When gaseous Cr(CO)4(CNMe)⁻ (doublet, anion of: tetracarbonyl(methyl isocyanide)chromium) is calculated with ωB97X-D3(BJ), the Hirshfeld charge on the Cr atom is 0.14 e, the least positive Hirshfeld charge on one carbonyl ligand is -0.28 e, the most positive Hirshfeld charge on one carbonyl ligand is -0.21 e, the Hirshfeld charge on the methyl isocyanide ligand is -0.20 e, the Hirshfeld spin population on the Cr atom is 0.30 and the lowest Hirshfeld spin population on one carbonyl ligand is -0.01.